Calculated properties

crystal  symmetry  method  result
monoclinic Nb$_{2}$W$_{5}$Mo$_{5}$  C2/m  r2SCAN meta-GGA  elongation of the equilibrium crystal shape 1.01; Wulff shape flatness 1.02; weighted surface energy of the Wulff shape 3.25 J m⁻²; formation energy ΔE$_{f}$ for a 5 nm crystallite 0.351 eV per atom
tetragonal Nb$_{5}$Pd$_{4}$P$_{4}$  I4/m  r2SCAN meta-GGA  elongation of the equilibrium crystal shape 1.18; Wulff shape flatness 1; surface area fraction of the dominant form on the equilibrium crystal shape 24 %; weighted surface energy of the Wulff shape 1.72 J m⁻²; formation energy ΔE$_{f}$ for a 5 nm crystallite -0.617 eV per atom; sphericity of the Wulff shape 0.95
Ba3CoO5  I4/mcm  r2SCAN meta-GGA  elongation of the equilibrium crystal shape 1.338; Wulff shape flatness 1; surface area fraction of the dominant form on the equilibrium crystal shape 43 %; weighted surface energy of the Wulff shape 0.76 J m⁻²; formation energy ΔE$_{f}$ for a 5 nm crystallite -2.305 eV per atom; sphericity of the Wulff shape 0.93
tetragonal Y$_{5}$P$_{4}$S  I4/m  r2SCAN+rVV10  elongation of the equilibrium crystal shape 1; Wulff shape flatness 1.005; weighted surface energy of the Wulff shape 0.96 J m⁻²; formation energy ΔE$_{f}$ for a 5 nm crystallite -1.833 eV per atom; sphericity of the Wulff shape 0.81
K2NiF4-type Ba$_{2}$SnO$_{4}$  -  r2SCAN+rVV10  elongation of the equilibrium crystal shape 1; Wulff shape flatness 1.49; surface area fraction of the dominant form on the equilibrium crystal shape 44 %; weighted surface energy of the Wulff shape 0.99 J m⁻²; formation energy ΔE$_{f}$ for a 5 nm crystallite -2.558 eV per atom; sphericity of the Wulff shape 0.864
orthorhombic Rb$_{3}$I$_{2}$Br  Immm  r2SCAN+rVV10  elongation of the equilibrium crystal shape 1; Wulff shape flatness 1.04; surface area fraction of the dominant form on the equilibrium crystal shape 66 %; weighted surface energy of the Wulff shape 0.15 J m⁻²; formation energy ΔE$_{f}$ for a 5 nm crystallite -1.729 eV per atom
monoclinic Sc$_{3}$In$_{2}$Te$_{6}$  C2/m  r2SCAN+rVV10  elongation of the equilibrium crystal shape 1.04; Wulff shape flatness 1.838; surface area fraction of the dominant form on the equilibrium crystal shape 39 %; weighted surface energy of the Wulff shape 0.38 J m⁻²; formation energy ΔE$_{f}$ for a 5 nm crystallite -0.958 eV per atom; sphericity of the Wulff shape 0.85
chalcopyrite ZnSnP$_{2}$  -  r2SCAN+rVV10  elongation of the equilibrium crystal shape 1.083; Wulff shape flatness 1; surface area fraction of the dominant form on the equilibrium crystal shape 34 %; weighted surface energy of the Wulff shape 1.00 J m⁻²; formation energy ΔE$_{f}$ for a 5 nm crystallite -0.093 eV per atom; sphericity of the Wulff shape 0.97
monoclinic Ni$_{3}$Sn$_{4}$  C2/m  r2SCAN+rVV10  elongation of the equilibrium crystal shape 1.02; Wulff shape flatness 1.132; surface area fraction of the dominant form on the equilibrium crystal shape 22 %; weighted surface energy of the Wulff shape 1.28 J m⁻²; formation energy ΔE$_{f}$ for a 5 nm crystallite -0.038 eV per atom; sphericity of the Wulff shape 0.95
C16 CuAl$_{2}$  -  r2SCAN meta-GGA  elongation of the equilibrium crystal shape 1; Wulff shape flatness 1; surface area fraction of the dominant form on the equilibrium crystal shape 30 %; weighted surface energy of the Wulff shape 1.237 J m⁻²; formation energy ΔE$_{f}$ for a 5 nm crystallite -0.021 eV per atom; sphericity of the Wulff shape 0.97
YbSn  P4/mmm  r2SCAN+rVV10  elongation of the equilibrium crystal shape 1.28; Wulff shape flatness 1; surface area fraction of the dominant form on the equilibrium crystal shape 37 %; weighted surface energy of the Wulff shape 0.884 J m⁻²; formation energy ΔE$_{f}$ for a 5 nm crystallite -0.592 eV per atom; sphericity of the Wulff shape 0.94
YCoSn  Pnma  r2SCAN meta-GGA  elongation of the equilibrium crystal shape 1.17; Wulff shape flatness 1.07; surface area fraction of the dominant form on the equilibrium crystal shape 37 %; weighted surface energy of the Wulff shape 1.193 J m⁻²; formation energy ΔE$_{f}$ for a 5 nm crystallite -0.299 eV per atom; sphericity of the Wulff shape 0.93